Simulation summary

At the DD-r2SCANH+SOC level, tetragonal ScGe2TaO8 in I-4m2, #119 shows a calculated band gap of 6.46 eV.
At the PBEsol+DMFT level, CaRuO4 in I41/a (-0.5% biaxial strain in the (001) plane) shows a largest lasting moment of a d shell in the paramagnet of 1.245 μB and a largest instantaneous moment of a d shell of 1.935 μB.
At the r2SCAN+SOC level, Be3SnS2Te2 in P3m1 (at 6 GPa) shows a volume of 19.0 Å³/atom.
According to HSE06+D3(BJ), trigonal ZrSn2S3Se3 in P3m1, #156 (+1.5% uniaxial strain along [11-20], other dimensions held) has a lowest optical phonon at the zone centre (negative if imaginary) of 25.46 cm⁻¹.
According to r2SCAN+D3(BJ), TiMoS2Te2 in P3m1 (+1.5% shear strain between [11-20] and [0001]) has a mean distance to the nearest neighbour of 2.525 Å, a shortest distance from Mo to its first shell of neighbours of 2.445 Å and a longest distance from Mo to its first shell of neighbours of 2.721 Å.
At the PET-MAD-S 1.6 (machine-learned potential) level, rhombohedral Ga3AlBP5 in R3m, #160 shows a bulk modulus of 90 GPa.
At the PET-OMat-S (machine-learned potential) level, orthorhombic Zr2Co2Ag in Immm, #71 shows a formation energy of -0.20 eV/atom.
At the PBEsol level, hexagonal ZrZnIn in P6_3/mmc, #194 shows a calculated band gap of 0.00 eV.
At the PBEsol level, tetragonal CdAs2 in I4_122, #98 (remark: without LO-TO splitting) shows a highest zone-center phonon frequency of 253 cm-1.
At the HSE06 level, monoclinic CrGaNb2O8 in C2/m, #12 shows a formation energy of -2.39 eV/atom.
According to optB88-vdW, NiAs-type AlAs in P6_3/mmc, #194 (+2.4% biaxial strain in the (0001) plane, other dimensions held) has a density of states within about 0.2 eV of the Fermi level of 0.222 states/eV per atom, a mean Fermi velocity of 6.369 10⁵ m/s, an energy relative to the unstrained cell of 11.18 meV/atom and a mean in-plane stress, positive in tension of 3.754 GPa.
According to LDA, orthorhombic TiV in Cmmm, #65 (on the lattice of TiNb) has a calculated band gap of 0.00 eV.